Computed values

| compound | case | functional | remark | result |
|---|---|---|---|---|
| non-crystalline Al<sub>2</sub>O<sub>3</sub> carrying 7.2 fluorine atoms per nm² of surface | surface Al atom (bonded to F and 3 O; 1.6 Å below the adsorbate-free surface's top heavy atom) beside intact adsorbed NH3, adsorbed at an areal density of 0.90/nm² | HSE06 ΔSCF on r2SCAN+rVV10 geometries | its lab check passed, but had no case like this; one small patch, and a learned potential made the glass; the surface is metastable, as it has a lower form; its calibration, in a metal, may not carry over; a bond of the surface opens | Al 2p3/2 core-level binding energy (CLBE, from the surface's pre-adsorption vacuum level, aligned to one measured peak) 81.11 eV |
| surface-bound CCN on silicon-terminated C54-TiSi<sub>2</sub>(111) | - | optB88-vdW//rev-vdW-DF2 | the same calculation in rev-vdW-DF2 missed its lab check; the surface itself rearranges | ΔE<sub>form</sub> with CH<sub>4</sub>, NH<sub>3</sub> and H<sub>2</sub> gases as the energy reference 3.32 eV |
| cyclo[C(CCH<sub>3</sub>)CHCH(O)CHCH]* + * → cyclo[C(CCH<sub>2</sub>)CHCH(O)CHCH]* + H* over Ru(10-11) | - | optB88-vdW//rev-vdW-DF2 | the same calculation in rev-vdW-DF2 missed its lab check | activation energy (E<sub>a</sub>) relative to the adsorbed reactant state 0.40 eV |
| am-InGaZnO<sub>4</sub> | O atom (bonded to 2 In and 1 Zn; 2.95 Å from the defect) at an O vacancy holding one H (charge +1; as H on metal; the missing O was bonded to 1 In, 1 Ga and 2 Zn; nearest metals Ga at 2.0 Å, Zn at 2.2 Å, Zn at 2.4 Å, In at 3.0 Å and Ga at 3.1 Å) | LAK on r2SCAN geometries | such values missed their lab check; a learned potential made the glass | ¹⁷O quadrupolar coupling constant C_Q 4.77 MHz |